DFT results

amorphous In-Ga-Zn-O (In:Ga:Zn = 1:4:1), O atom (bonded to 2 Ga and 1 Zn; to 2 Ga without the defect; 3.93 Å from the defect) at an O vacancy with one H 2.5 Å away (charge +1; as H on metal; the missing O was bonded to 3 Ga; the metals nearest to the vacant site are Ga at 1.8 Å, Ga at 2.2 Å, Ga at 2.3 Å, Zn at 2.8 Å and Ga at 3.1 Å) / r2SCAN meta-GGA (remark: such values missed their lab check; a learned potential made the glass) / ¹⁷O QCC (C_Q) -4.67 MHz / quadrupolar asymmetry 0.45
amorphous In-Ga-Zn-O (In:Ga:Zn = 3:2:1), O atom (of a hydroxyl; neighbours Ga at 2.04 Å (which has 5 O), Zn at 2.19 Å (5 O), In at 2.21 Å (7 O); H at 0.974 Å; 0.97 Å from the defect) at interstitial H (charge +1; as a hydroxyl; nearest metals Zn at 2.3 Å, Ga at 2.4 Å, In at 2.6 Å, Ga at 3.0 Å and In at 3.0 Å) / LAK on r2SCAN geometries (remark: such values missed their lab check; a learned potential made the glass) / ¹⁷O QCC (C_Q) -5.34 MHz / quadrupolar asymmetry 0.42
amorphous indium-zinc oxide (5:1 In:Zn), O atom (bonded to 2 In and 2 Zn at 2.01 to 2.27 Å), undefected host, quenched structure no. 5 / r2SCAN meta-GGA (remark: such values missed their lab check; a learned potential made the glass) / ¹⁷O QCC (C_Q) 3.68 MHz / quadrupolar asymmetry 0.48
amorphous indium-gallium oxide (1:5 In:Ga), O atom (bonded to 3 Ga at 1.81 to 1.91 Å), undefected host, quenched structure no. 6 / HSE06 on r2SCAN geometries (remark: such values missed their lab check; a learned potential made the glass) / ¹⁷O QCC (C_Q) 5.17 MHz